Calculated properties

Task: estimate the DD-r2SCAN + one-dimensional multiphonon theory with HSE06 coupling result for the In(Hf) defect in monoclinic HfO2 (P21/c, #14) (net spin 2 μB at charge +1 and 1 μB at charge 0) (remark: the same atoms are lower as another defect; the host also self-traps holes; from an extrapolated curve; near or past the s-wave limit, so it only shows fast capture; such values missed their lab check badly, and real capture can be far faster).
Answer: direct MPE hole capture cross section at 300 K (initial charge 0) 4.6e-14 cm²